Computed values

When the B-O pair (B_C–O_i) in 4H-SiC (P63mc, No. 186) (4H polytype, charge +1, Cs symmetry, local vibrational mode: the 3rd highest of 4, mainly a stretch of Si-O, in a phonon gap) is calculated with r2SCAN, the fractional contribution to the mode kinetic energy from a C atom in the neighbourhood of the defect is 0.45, the mode kinetic energy fraction on the defect O is 0.21, the fractional contribution to the mode kinetic energy from a Si neighbour 1.75 Å away from the O of the defect is 0.05, the mode kinetic energy fraction on the defect B is 0.02 and the angle of the mode eigenvector to the crystallographic c axis at the defect's oxygen atom is 54 degrees. When Se on Si's site next to interstitial F in diamond cubic Si (Fd-3m) (charge 0, C1 but nearly Cs symmetry, local vibrational mode: the only one, mainly a stretch of Si-F) is calculated with r2SCAN, the mode kinetic energy fraction on the defect F is 0.63, the fractional contribution to the mode kinetic energy from a Si neighbour 1.62 Å away from the F of the defect is 0.37 and the tilt of the defect F atom's oscillation direction away from ⟨111⟩ is 9 degrees.